## gaseous Fe(PF3)4
PBE0-D3(BJ) results
spin-state splitting E$_{BS}$-singlet − E$_{triplet}$: 40.3 kJ mol⁻¹

## gaseous Ru(iPr-fmd)2, iPr-fmd: N,N'-diisopropylformamidinato
PBE0-D3(BJ) results
spin-state splitting E$_{BS}$-singlet − E$_{triplet}$: 28.1 kJ mol⁻¹